Calculated properties

HSE06 run on zinc-blende BN, S–C defect pair (S_N–C_N), charge +1, spin 1/2, about Cs symmetry, nucleus: S with 4 B at 1.79 to 1.81 Å, part of the defect, 2.5 Å from the atom with the most spin (remark: the isotropic part lacks core polarization) finished: ³³S principal hyperfine coupling constant of smallest magnitude = 16.2 MHz, intermediate-magnitude principal value of the ³³S hyperfine tensor = 17.4 MHz, largest-magnitude principal value of the ³³S hyperfine tensor = 54.9 MHz
HSE06 run on wurtzite AlN (space group P63mc), S on N's site next to Zr on Al's site, charge 0, spin 1, about C3v symmetry, nucleus: S with 3 Al at 2.19 Å and 1 Zr at 2.43 Å, part of the defect, 2.43 Å from the atom with the most spin (remark: the isotropic part lacks core polarization) finished: ³³S principal hyperfine coupling constant of smallest magnitude = -10.6 MHz, intermediate-magnitude principal value of the ³³S hyperfine tensor = -10.6 MHz, largest-magnitude principal value of the ³³S hyperfine tensor = -12.4 MHz
HSE06 run on diamond cubic Si, S–Ge defect pair (S_Si–Ge_Si), charge +1, spin 1/2, about C3v symmetry, nucleus: S with 3 Si at 2.34 Å, part of the defect, 2.87 Å from the atom with the most spin (remark: the isotropic part lacks core polarization) finished: ³³S principal hyperfine coupling constant of smallest magnitude = 193 MHz, intermediate-magnitude principal value of the ³³S hyperfine tensor = 193 MHz, largest-magnitude principal value of the ³³S hyperfine tensor = 194 MHz